Calculated properties

crystal; case; method; remark; log₁₀ of the reaction probability per gas-surface collision at 300 °C, without blocking by the layer
reaction Mo((CH3)3CN)2(N(CH3)2)2* → Mo(CH3C(CH2)(CH3)N)((CH3)3CN)(N(CH3)2)2* + H* on Mo(110) precovered with 3.4 N(CH3)2 per nm²; lateral cell area: 1.75 nm²; harmonic transition-state theory on RPBE//rev-vdW-DF2; "the layer rearranges into a higher form than its reference, and a lower one may exist; may be too fast, as any rise to the separated fragments isn't counted"; -72.4
reaction RuCp2* → Ru(Cp)* + (Cp)* on Ru(0001) precovered with 7.5 NH per nm²; lateral cell area: 1.59 nm²; harmonic transition-state theory on RPBE//rev-vdW-DF2; "the barrier may be too high, as the path starts above the reactants' lowest state; DFT didn't follow the whole path; may be too fast, as any rise to the separated fragments isn't counted"; -32.0